Calculated properties

optB88-vdW run on RhZn2Ga (P63/mmc), (0001) surface, 7.9 Å film finished: computed bandgap energy = 0.00 eV
r²SCAN+D3(BJ)-ATM run on trirutile-type MgBi₂O₆, nitrogen dopant on an oxygen site (site 1 of 2), 1 in 24 finished: substitutional energy = 4.33 eV
N12 run on ordered GaP₀.₅As₀.₅ (Pmc2₁, No. 26), neutral phosphorus vacancy (site 1 of 2), 32-atom cell finished: computed occupied-unoccupied gap = 0.000 eV
MACE-MPA-0 (machine-learned potential) run on Al₃AsP₂ (Cc, No. 9) finished: formation energy from the elements = -0.59 eV atom⁻¹